optB88-vdW predicts that rhombohedral Li2TaNbO6 (space group R3) (-1% uniaxial strain along [0001]) (remark: doubtful) has a mean electron effective mass of 1.38 m_e. rSCAN predicts that orthorhombic SnGeSi2O8 (space group Pmmm) (+0.8% uniaxial strain along [010]) has a mean electron effective mass of 0.32 m_e. DFT (LDA) predicts that LuTaO4 (space group P-4m2) (remark: doubtful) has a mean electron effective mass of 0.65 m_e. DFT-PBEsol gives InGaAl4P6 (space group C222) (remark: doubtful) a mean electron effective mass of 0.36 m_e. optB86b-vdW gives orthorhombic Pb4SSeTe2 (space group Pmm2) (-0.8% biaxial strain in the (001) plane) (remark: doubtful: the result may have an error that comes from the set-up or the analysis) a mean electron effective mass of 0.15 m_e. DFT-r2SCAN gives Ga2AlAsSb2 (space group Imm2) a mean electron effective mass of 0.05 m_e. DFT (LDA) predicts that chalcopyrite magnesium silicon diphosphide has a mean electron effective mass of 0.34 m_e. DFT-PBE gives tetragonal RbH8ScN4 (space group P4/n) a mean electron effective mass of 0.47 m_e. PBE+D3 predicts that cubic caesium silver indium bromide (remark: doubtful: the gap is so narrow that the bands may be inverted) has a mean electron effective mass of 0.16 m_e. DFT-PBE predicts that 2H-CuScO2 (space group P63/mmc) has a mean electron effective mass of 1.01 m_e. SCAN predicts that tetragonal SrPbZr2O6 (space group P4/mmm) (remark: doubtful) has a mean electron effective mass of 0.82 m_e. mBJ gives rhombohedral InSbSe3 (space group R3m) (-0.75% biaxial strain in the (0001) plane) a mean electron effective mass of 0.21 m_e. WC predicts that tetragonal NaAg2SbS4 (space group I-42m) has a mean electron effective mass of 0.16 m_e. GFN1-xTB (tight binding) predicts that WMoSe4 (space group C2/m) (remark: doubtful) has a mean electron effective mass of 0.84 m_e. DFT-r2SCAN gives tetragonal Mg4AlNbO8 (space group I-4) a mean electron effective mass of 5.14 m_e. DFT-PBE predicts that zinc-blende aluminium antimonide (remark: doubtful) has a mean electron effective mass of 0.31 m_e. In the lab, it shows an electron mass of 0.3 m_e (mean value). SCAN predicts that monoclinic AlLuTa2O8 (space group P2) has a mean electron effective mass of 2.46 m_e. WC gives rhombohedral ScInO3 (space group R3c) a mean electron effective mass of 0.39 m_e. TPSS gives orthorhombic HfWO5 (space group Pmn21) (at 4 GPa) a mean electron effective mass of 0.68 m_e. PBE+D3 predicts that monoclinic Ga3AlP3As (space group Cm) (+3% biaxial strain in the (001) plane, other dimensions held) has a mean electron effective mass of 0.08 m_e. DFT-r2SCAN predicts that rhombohedral indium gallium zinc oxide (space group R3m) (+1.5% biaxial strain in the (0001) plane, other dimensions held) has a mean electron effective mass of 0.21 m_e. Experiment gives unstrained InGaZnO4 (amorphous) an electron mass of 0.34 m_e. DFT-PBE gives Al2Ge2O7 (space group C2/c) a mean electron effective mass of 0.38 m_e. DFT-PBEsol predicts that rhombohedral Na3AuI4 (space group R-3m) has a mean electron effective mass of 0.28 m_e. DFT-PBE predicts that trigonal YAlP2 (space group P3m1) (remark: doubtful) has a mean electron effective mass of 0.18 m_e.